First-principles data

At the r²SCAN-D4//ωB97X-D3(BJ) level, the RC for gas-phase oxidative addition of H2S at Rh(Me-amd)(CO) (→ RhH(Me-amd)(SH)(CO)) (singlet; Me-amd: N,N'-dimethylacetamidinate) (remark: not checked against measurements) shows an enthalpy minus the summed enthalpies of the isolated reactants, all at 298 K of -137.8 kJ mol⁻¹.
According to PW6B95-D3(BJ)//ωB97X-D3(BJ), the reactant-complex minimum on the gas-phase potential energy surface for the oxidative addition Ru(CH2CHCH2)2 + CH3CH2I → Ru(CH2CHCH2)2(C2H5)I (spin multiplicity 1) (remark: not checked against measurements) has an enthalpy minus the summed enthalpies of the isolated reactants, all at 298 K of -76.3 kJ mol⁻¹.
At the r²SCAN-D4//ωB97X-D3(BJ) level, the product complex of the gas-phase ligand exchange WHCl5 + AlH3 → WH2Cl4 + AlH2Cl (singlet) (remark: not checked against measurements) shows an enthalpy minus the summed enthalpies of the isolated reactants, all at 298 K of -200.2 kJ mol⁻¹.
According to r²SCAN-D4//ωB97X-D3(BJ), the reactant complex of the gas-phase protolysis Ru(acac)2(CO)2 + HCOOH → Ru(HCOO)(acac)(CO)2 + Hacac (singlet; Hacac: acetylacetone (enol), acac: acetylacetonate) (remark: not checked against measurements) has an enthalpy minus the summed enthalpies of the isolated reactants, all at 298 K of -48.5 kJ mol⁻¹.
At the ωB97M-V//ωB97X-D3(BJ) level, the pre-reaction complex of the gas-phase protolysis RhF6 + CH3C(O)OH → Rh(CH3C(O)O)F5 + HF (multiplicity = 4) (remark: not checked against measurements) shows an enthalpy minus the summed enthalpies of the isolated reactants, all at 298 K of -130.3 kJ mol⁻¹.
According to PBE0-D3(BJ)//ωB97X-D3(BJ), the product complex of the gas-phase protolysis Rh(C2H4)2(acac) + N2H4 → Rh(NH2NH)(C2H4)2 + Hacac (singlet; Hacac: acetylacetone (enol), acac: acetylacetonate) (remark: not checked against measurements) has an enthalpy minus the summed enthalpies of the isolated reactants, all at 298 K of 46.2 kJ mol⁻¹.
At the PW6B95-D3(BJ)//ωB97X-D3(BJ) level, the reactant complex of the protolysis reaction MoOCl3 + (CH3)3CNH2 → MoO((CH3)3CNH)Cl2 + HCl in the gas phase (in the doublet electronic state) (remark: not checked against measurements) shows an enthalpy minus the summed enthalpies of the isolated reactants, all at 298 K of -143.4 kJ mol⁻¹.
According to PW6B95-D3(BJ)//ωB97X-D3(BJ), the product complex of the gas-phase protolysis Ti(N(CH3)2)4 + CH3CH(CH3)OH → Ti(CH3CH(CH3)O)(N(CH3)2)3 + HN(CH3)2 (singlet) (remark: not checked against measurements) has an enthalpy minus the summed enthalpies of the isolated reactants, all at 298 K of -104.6 kJ mol⁻¹.
At the PW6B95-D3(BJ)//ωB97X-D3(BJ) level, the reactant complex of the gas-phase abstraction Rh(EtCp)(chd) + Br → Rh(cyclo[C(CH2CH2)CHCHCHCH])(chd) + HBr (doublet; chd: 1,3-cyclohexadiene) (remark: not checked against measurements) shows an enthalpy minus the summed enthalpies of the isolated reactants, all at 298 K of -111.3 kJ mol⁻¹.
At the ωB97M-V//ωB97X-D3(BJ) level, the product-complex minimum on the gas-phase potential energy surface for the protolysis SiF2(NH2)2 + NH3 → SiF(NH2)3 + HF (spin multiplicity 1) (remark: not checked against measurements) shows an enthalpy minus the summed enthalpies of the isolated reactants, all at 298 K of 46.5 kJ mol⁻¹.
According to r²SCAN-D4//ωB97X-D3(BJ), an intermediate of the gas-phase ligand exchange WO2Cl2 + Al(N(CH3)2)3 → WO2(N(CH3)2)Cl + Al(N(CH3)2)2Cl (spin singlet, original and newly formed bonds coexisting) (remark: not checked against measurements) has an enthalpy minus the summed enthalpies of the isolated reactants, all at 298 K of -137.6 kJ mol⁻¹.
At the PBE0-D3(BJ)//ωB97X-D3(BJ) level, the reactant adduct in the vapor-phase protolysis step Sc(OH)2Br + H2O → Sc(OH)3 + HBr (spin multiplicity 1) (remark: not checked against measurements) shows an enthalpy minus the summed enthalpies of the isolated reactants, all at 298 K of -98.8 kJ mol⁻¹.